[RS-DDH] PbCl2-type CaF2, point defect Ce_Ca, 1 in 8 (remark: doubtful: the step to a band edge, which was taken from another method's bands, may not hold here): calculated largest energy gap near the Fermi level = 8.031 eV [expt.: undoped CaF2 (Fm-3m): band gap 11.6 eV]
[HSE12s] ordered Cd0.75Zn0.25S (Cc), neutral point defect V_Zn, 32-atom cell: calculated largest energy gap near the Fermi level = 1.785 eV, calculated energy gap between occupied and unoccupied states = 0.000 eV, total spin moment per cell = 2 μ_B, maximum local spin moment = 0.382 μ_B